First-principles data

When CaMg2Au4Ga in R-3m is calculated with r2SCAN, the interband ε_2 at 0.5 eV is 46, the interband ε_2 at 0.75 eV is 61, the interband ε_2 at 1 eV is 47, the interband ε_2 at 1.25 eV is 37, the interband ε_2 at 1.5 eV is 25 and the interband ε_2 at 2 eV is 21. We ran r2SCAN on La3Ga2Si2 in C2/m, no. 12 and found that its interband ε_2 at 0.5 eV is 34, its interband ε_2 at 0.75 eV is 40, its interband ε_2 at 1 eV is 31, its interband ε_2 at 1.25 eV is 22, its interband ε_2 at 1.5 eV is 22 and its interband ε_2 at 2 eV is 19. We ran r²SCAN+rVV10 on Na2Sr3PaS6 in C2/m, no. 12 and found that its electron band mass is 0.99 mₑ. We ran r2SCAN on CuTeF6 in P-1, no. 2 and found that its magnetic moment is 0.00 Bohr magnetons per atom. We ran r2SCAN on Rb3Nb3O6(BO3)2 in P31m, no. 157 and found that its formation enthalpy is -2.73 eV per atom. When Ti4CoNi3 in Pmma, no. 51 is calculated with r2SCAN, the electronic DOS at the Fermi energy is 0.92 per eV per atom. We ran r2SCAN on Mn2RhS4 in Imma, no. 74 and found that its formation enthalpy is -0.85 eV per atom. We ran r2SCAN on Na4AgTeO6 in C2/c and found that its theoretical smallest direct gap is 1.56 eV and its theoretical E_g^SOC is 0.73 eV.